Compound  Case  Theory  Theoretical direct band gap [eV]
ullmannite-type BiIrTe  (001) facet, 9.8 Å film  HSE06 hybrid DFT  0.677